First-principles data

## trigonal Sn2TiSe6 (P-3m1), neutral Sn-on-Ti antisite, 36-atom cell, from the pure elements
DFT-LDA results
remark: doubtful: it includes the strain energy of another functional's geometry
defect formation energy: 2.12 eV

## cubic PbAuY (F-43m), neutral vacancy on the Au sublattice, 24-atom cell, from the pure elements
WC results
remark: doubtful: it includes the strain energy of another functional's geometry
defect formation energy: 1.81 eV

## In2AlN3 (P3m1), neutral F interstitial, 36-atom cell, from the pure elements
DFT (PBE) results
defect formation energy: -1.39 eV

## trigonal Al3PAs2 (P3m1), neutral P-on-Al antisite (next to 1 As and 3 P), under +1.2% of biaxial strain in the (0001) plane ({111} on the underlying cubic axes), 24-atom cell, from the pure elements
DFT (PBEsol) results
defect formation energy: 2.57 eV

## C54 TiGe2 (Fddd), neutral vacancy on the Ti sublattice, 36-atom cell, Ti-rich
DFT-LDA results
defect formation energy: 3.39 eV

## orthorhombic TaTiSiGe (Pmm2), neutral vacancy on the Si sublattice (8-fold site), 32-atom cell, from the pure elements
PET-OMat-S (machine-learned potential) results
defect formation energy: 2.12 eV

## elpasolite InAgCs2Cl6, neutral native In interstitial, 30-atom cell, from the pure elements
DFT (PBEsol) results
defect formation energy: 1.69 eV

## B2 MnV, neutral vacancy on the vanadium sublattice, 32-atom cell, Mn-rich
DFT-LDA results
defect formation energy: 3.37 eV

## rhombohedral LaOF (R-3m), neutral Cu interstitial, 24-atom cell, from the pure elements
WC results
remark: doubtful: it includes the strain energy of another functional's geometry
defect formation energy: 4.13 eV

## ZnAl2O4 spinel (Fd-3m), neutral Al-on-Zn antisite, 28-atom cell, from the pure elements
PBEsol+D3(BJ) results
remark: doubtful: it includes the strain energy of another functional's geometry
defect formation energy: -0.20 eV

## MoAl12 (Im-3), neutral Mo-on-Al antisite, 26-atom cell, Al-rich
DFT (PBEsol) results
defect formation energy: 2.16 eV

## triclinic Al2Ga3InP6 (P1), neutral vacancy on the Al sublattice (site 2 of 2), 24-atom cell, from the pure elements
DFT (PBE) results
defect formation energy: 4.55 eV

## monoclinic Ag2CO3 (P21/m), neutral native Ag interstitial, 36-atom cell, from the pure elements
DFT (PBEsol) results
defect formation energy: 2.39 eV

## orthorhombic GeSi2 (Imm2), neutral vacancy on the Ge sublattice, 30-atom cell, Si-rich
PET-OMat-S (machine-learned potential) results
defect formation energy: 3.58 eV

## PtPdSi2 (Pmn21), neutral Si-on-Pt antisite, under +1.6% of biaxial strain in the (001) plane (on the ordered crystal's own axes), 32-atom cell, from the pure elements
DFT (PBE) results
remark: doubtful: it includes the strain energy of another functional's geometry
defect formation energy: 3.12 eV

## tetragonal HfSrSb2Te2 (P4mm), neutral Te-on-Sb antisite, 24-atom cell, from the pure elements
r2SCAN meta-GGA results
defect formation energy: 0.04 eV

## trigonal Sn3Ge5 (P3m1), neutral Sn-on-Ge antisite (site 4 of 5), 32-atom cell, Sn-rich
PET-OMat-S+D3(BJ) (machine-learned potential) results
defect formation energy: -0.05 eV

## rutile SnO2 (P42/mnm), neutral O vacancy, 24-atom cell, O-rich
DFT (PBE) results
defect formation energy: 3.86 eV

## orthorhombic ZnMg5S6 (Cmmm), neutral vacancy on the Mg sublattice (site 3 of 3), 24-atom cell, from the pure elements
DFT-LDA results
remark: doubtful: it includes the strain energy of another functional's geometry
defect formation energy: 5.29 eV

## orthorhombic TiSnBa2O6 (Amm2), neutral vacancy on the Ba sublattice, 30-atom cell, from the pure elements
DFT (PBE) results
remark: doubtful
defect formation energy: 8.67 eV

## tetragonal TiZrHf2O8 (I-4), neutral vacancy on the O sublattice (4-fold site), 24-atom cell, from the pure elements
revTPSS results
remark: doubtful: it includes the strain energy of another functional's geometry
defect formation energy: 5.47 eV

## rhombohedral Pt2KS3 (R-3m), neutral vacancy on the K sublattice, 24-atom cell, from the pure elements
r2SCAN meta-GGA results
defect formation energy: 3.28 eV

## trigonal SnSi5C6 (P3m1), neutral vacancy on the Si sublattice (site 1 of 5), 36-atom cell, from the pure elements
AM05 results
remark: doubtful: it includes the strain energy of another functional's geometry
defect formation energy: 7.47 eV

## hexagonal AlSrSi (P-6m2), neutral Al-on-Si antisite, 24-atom cell, from the pure elements
DFT (PBEsol) results
defect formation energy: 0.69 eV

## trigonal ZnCd3S3Se (P3m1), neutral vacancy on the S sublattice (site 2 of 3), 32-atom cell, from the pure elements
DFT (PBE) results
defect formation energy: 2.58 eV

## Zr2CS MAX phase, neutral C-on-S antisite, 32-atom cell, from the pure elements
r2SCAN meta-GGA results
defect formation energy: 3.75 eV

## δ-Ni2Si, neutral Ni-on-Si antisite, 24-atom cell, Ni-rich
PET-OMat-S (machine-learned potential) results
defect formation energy: 0.12 eV

## tetragonal ZnCa2N2 (I4/mmm), neutral vacancy on the N sublattice, 25-atom cell, from the pure elements
TPSS results
remark: doubtful: it includes the strain energy of another functional's geometry
defect formation energy: 1.46 eV

## Ga6SbBi5 (Pmm2), neutral Ga vacancy (site 2 of 4), 24-atom cell, from the pure elements
r2SCAN meta-GGA results
defect formation energy: 1.49 eV

## InGaAs2 (P1), neutral As vacancy (site 3 of 6), 24-atom cell, from the pure elements
DFT-LDA results
remark: doubtful: it includes the strain energy of another functional's geometry
defect formation energy: 2.65 eV

## monoclinic Si5C2Ge3 (C2), neutral Ge-on-Si antisite (site 2 of 3), 30-atom cell, from the pure elements
SevenNet-l3i5 (machine-learned potential) results
defect formation energy: -0.08 eV

## hexagonal WSiC2 (P63mc), neutral vacancy on the W sublattice, 32-atom cell, from the pure elements
DFT (PBEsol) results
defect formation energy: 2.62 eV